Cd4Se3Te (P3m1) by DFT-PBE (remark: doubtful: the gap is so narrow that the bands may be crossed or inverted) -> calculated lowest direct band-gap energy E_dir 0.097 eV
Ti2CaPbO6 (I-42m, No. 121) by TPSS -> calculated lowest direct band-gap energy E_dir 1.893 eV